Simulation summary

r²SCAN run on Mn7GeN2 (space group No. 123), (100)-oriented surface (remark: on the Mn3Ge side of (100), next to Mn) finished: barrier to splitting gaseous H2 in r2SCAN = 0.005 eV, barrier to splitting adsorbed H2 in r2SCAN = 0.09 eV, transition-state energy for splitting H2 in r2SCAN = 0.00 eV, energy of H2's fragments side by side in r2SCAN = -0.58 eV
r²SCAN run on RbNi2In9 (space group P6/mmm), (10-10) surface (remark: on (10−10), nearest to Ni) finished: barrier to splitting gaseous H2 in r2SCAN = 0.487 eV
r²SCAN run on Ac2Ni2Cl (space group No. 166), (0001)-oriented surface (remark: on the Ac side of (0001), next to Ac) finished: barrier to splitting gaseous H2 in r2SCAN = 0.018 eV, energy of H2's fragments side by side in r2SCAN = -1.17 eV, transition-state energy for splitting H2 in r2SCAN = 0.02 eV
r²SCAN run on HgCd3S4 (space group No. 215), (100)-oriented surface (remark: on (100), next to Cd and S) finished: barrier to splitting gaseous H2 in r2SCAN = 0.888 eV, energy of H2's fragments side by side in r2SCAN = 0.37 eV, transition-state energy for splitting H2 in r2SCAN = 0.89 eV